UCo4Ga (F-43m) by r²SCAN => formation energy -0.03 eV per atom